Computed values

DFT-r2SCAN gives Zn₁₁Mg₃ [P6̄m2, no. 187] a magnetic moment of 0.0 μB/atom.